{"formula": "cerium iron nitride (Ce2Fe17N3)", "sg": "R-3m", "xc": "r²SCAN", "DOS at the Fermi level [per eV per atom]": 0.48}
{"formula": "lanthanum palladium gallium germanide (La3PdGa3Ge2)", "sg": "P-62m", "xc": "r²SCAN", "ε1 at 633 nm": 3.9, "imaginary dielectric function ε2(633 nm)": 29}
{"formula": "FeSeO4 (iron(II) selenate)", "sg": "Pmn2_1", "xc": "HSE", "computed direct gap Eg^dir [eV]": 2.77}
{"formula": "calcium bismuth oxide (Ca2Bi2O5)", "sg": "P2_1/c", "xc": "HSE", "computed band gap [eV]": 2.89}
{"formula": "La-Ni-Au compound LaNi2Au3", "sg": "P6/mmm", "xc": "r²SCAN", "colour parameter L*": 81, "a* value": 5, "b*": 1, "metric chroma C*ab": 5}
{"formula": "K2La2USe6", "sg": "C2/m", "xc": "r²SCAN+rVV10 shifted to the HSE06 gap", "refractive index n (λ → ∞)": 2.13, "optical dielectric constant": 4.54, "n(589 nm)": 2.22, "static electronic birefringence": 0.171, "birefringence at a wavelength of 589 nm": 0.209, "E_onset (direct absorption, α = 1/μm) [eV]": 3.49}
{"formula": "Ca-Ag-Zn compound Ca3Ag2Zn9", "sg": "Immm", "xc": "r²SCAN", "B0 [GPa]": 65}
{"formula": "Ga2GeMgO6", "sg": "C2/c", "xc": "r²SCAN shifted to the HSE06 gap", "refractive index n (λ → ∞)": 1.77, "optical dielectric constant": 3.12, "n(589 nm)": 1.79, "static electronic birefringence": 0.044, "birefringence at a wavelength of 589 nm": 0.045, "Abbe number": 41}
{"formula": "C9H10ClN3O5Ru", "sg": "P-1", "xc": "r²SCAN+rVV10", "conduction-band effective mass [m0]": 16.00}
{"formula": "Sc-Fe-Bi compound Sc8FeBi2", "sg": "Immm", "xc": "r²SCAN", "highest spin moment in any atom-centred sphere [μB]": 0.66}
{"formula": "CuHLiO5S", "sg": "P2_1/m", "xc": "r²SCAN+U", "saturation magnetic polarisation Js [T]": 0.12}
{"formula": "manganese chromium selenide (Mn4Cr3Se8)", "sg": "R-3m", "xc": "r²SCAN", "saturation magnetic polarisation Js [T]": 0.36, "spin polarization at the Fermi level [%]": 93}
{"formula": "I6TeTl2", "sg": "P2_1/c", "xc": "r²SCAN+rVV10", "main component Vzz of the EFG tensor at Tl [×10²¹ V/m²]": -4.25, "quadrupole asymmetry parameter for thallium": 0.17, "main component Vzz of the EFG tensor at Te [×10²¹ V/m²]": 2.52, "quadrupole asymmetry parameter for tellurium": 0.53}
{"formula": "SbSI (antimony sulfoiodide)", "sg": "Pnma", "xc": "r²SCAN+rVV10 shifted to the HSE06 gap", "refractive index n (λ → ∞)": 2.94, "optical dielectric constant": 8.67, "n(589 nm)": 3.47, "static electronic birefringence": 0.426, "birefringence at a wavelength of 589 nm": 0.642, "E_onset (direct absorption, α = 1/μm) [eV]": 2.29, "expt.": "SbSI (phase not stated): refractive index = 3.8 (greatest principal value), electronic permittivity = 10 (along c, 295 K)"}
{"formula": "Ag2Br3CdI", "sg": "P1", "xc": "r²SCAN+rVV10 shifted to the HSE06 gap", "E_onset (direct absorption, α = 1/μm) [eV]": 2.93, "computed energy difference ΔE (absorption onset minus band gap) [eV]": 0.08, "E_onset (direct absorption, α = 10/μm) [eV]": 4.25, "direct contribution to the absorption coefficient at 589 nm [per μm]": 0.00, "ideal solar conversion efficiency of a 0.5 micron thick PV cell without phonon-assisted absorption [%]": 5.5}
{"formula": "Rh-Pt-Zn compound Rh3PtZn4", "sg": "R-3m", "xc": "r²SCAN", "ρλ along the worst axis [×10⁻¹⁶ Ω m²]": 10.5}